Computed values

TiLi2Cl6 [P-31m]
functional: r2SCAN+rVV10, without spin-orbit coupling, over all directions
me*: 7.09 m₀

AlIn2P3 [I-4m2]
functional: r2SCAN meta-GGA
me*: 0.17 m₀